Calculated properties

We ran DFT (r2SCAN) on CaBi2HfO6 (R3) ((0001) plane strained biaxially by -3.6%, remaining dimensions unchanged) (remark: doubtful: two programs disagree under PBEsol) and found that its energy relative to the unstrained structure is 34.94 meV atom⁻¹.
When ordered In0.5Al0.5P0.75Sb0.25 (R3m) (-1% biaxial strain parallel to (11-20)) is calculated with PET-OMat-S (machine-learned potential), the energy relative to the unstrained structure is 2.041 meV atom⁻¹ and the mean in-plane stress σ∥ (positive = tensile) is -1.260 GPa.
When LaPtSn (P-6m2) (-2.4% biaxial strain in the (11-20) plane) is calculated with PET-MAD-S 1.6 (machine-learned potential), the energy relative to the unstrained structure is 5.740 meV atom⁻¹ and the mean in-plane stress σ∥ (positive = tensile) is -1.749 GPa.
When δ′-dititanium nitride (+1% biaxial strain parallel to (001)) is calculated with GFN1-xTB (tight binding), the energy relative to the unstrained structure is 1.490 meV atom⁻¹ and the mean in-plane stress σ∥ (positive = tensile) is 1.914 GPa.
We ran GFN1-xTB (tight binding) on ordered Sn0.125Si0.875 (Cm) (+0.8% biaxial strain parallel to (001)) and found that its energy relative to the unstrained structure is 1.271 meV atom⁻¹ and its mean in-plane stress σ∥ (positive = tensile) is 1.094 GPa.
When hexagonal-diamond germanium (+0.8% biaxial strain parallel to (0001)) is calculated with DFT (r2SCAN), the energy relative to the unstrained structure is 1.304 meV atom⁻¹ and the mean in-plane stress σ∥ (positive = tensile) is 1.342 GPa.
When InGa2Al3As6 (P3m1) (+3% biaxial strain parallel to (0001)) is calculated with DFT (PBEsol), the energy relative to the unstrained structure is 19.00 meV atom⁻¹ and the mean in-plane stress σ∥ (positive = tensile) is 4.092 GPa.
We ran PET-MAD-S 1.6 (machine-learned potential) on ordered Al0.25In0.25Ga0.5As0.75Sb0.25 (Amm2) (+4.5% biaxial strain parallel to (001)) and found that its energy relative to the unstrained structure is 26.54 meV atom⁻¹ and its mean in-plane stress σ∥ (positive = tensile) is 3.570 GPa.
When TlGaSSe (P63mc) ((0001) plane strained biaxially by +3.6%, remaining dimensions unchanged) is calculated with PET-MAD-S 1.6+D3(BJ) (machine-learned potential), the energy relative to the unstrained structure is 18.75 meV atom⁻¹ and the mean in-plane stress σ∥ (positive = tensile) is 3.012 GPa.
When ordered Cs0.5Na0.5MgSb0.25As0.75 (I4mm) (-2.4% biaxial strain parallel to (001)) is calculated with DFT (PBEsol), the energy relative to the unstrained structure is 6.374 meV atom⁻¹ and the mean in-plane stress σ∥ (positive = tensile) is -1.485 GPa.
We ran PET-OMat-S (machine-learned potential) on Mn6InGaC2 (Fm-3m) (+2% uniaxial strain along [001], other dimensions held) and found that its energy relative to the unstrained structure is 3.168 meV atom⁻¹ and its uniaxial stress (+ tensile, − compressive) is 4.046 GPa.
We ran optB88-vdW on stannite Ag2CdSnSe4 (+4.5% biaxial strain parallel to (110)) and found that its energy relative to the unstrained structure is 23.11 meV atom⁻¹ and its mean in-plane stress σ∥ (positive = tensile) is 2.809 GPa.
We ran DFT (PBEsol) on AgCuGa2O4 (P-6m2) (-3.6% biaxial strain in the (0001) plane) and found that its energy relative to the unstrained structure is 29.90 meV atom⁻¹ and its mean in-plane stress σ∥ (positive = tensile) is -12.52 GPa.
When zinc metavanadate (ZnV2O6) (C2) (under +3.6% shear between [010] and [001]) is calculated with DFT (PBEsol), the energy relative to the unstrained structure is 1.687 meV atom⁻¹ and the shearing stress (τ) is 1.135 GPa.
When fergusonite LaNbO4 (C2/c) (+1.6% uniaxial strain along [001]) is calculated with DFT (PBEsol), the energy relative to the unstrained structure is 1.409 meV atom⁻¹ and the uniaxial stress (+ tensile, − compressive) is 2.003 GPa.
When Ba2ScSbO6 (Fm-3m) (+2.25% biaxial strain in the (001) plane, other dimensions held) is calculated with DFT (r2SCAN), the energy relative to the unstrained structure is 15.07 meV atom⁻¹ and the mean in-plane stress σ∥ (positive = tensile) is 7.241 GPa.